Compound	Space group	Theory	Total magnetic moment per atom [μB/atom]
CaZr₂S₃	P6₃/mmc	DFT-r2SCAN	0.0
MoGa₂As₄	I-4	DFT-r2SCAN	0.0
Ba₂BiBr	R-3m	r2SCAN+rVV10	0.0
CuMgAlTe₃	P2₁	r2SCAN+rVV10	0.0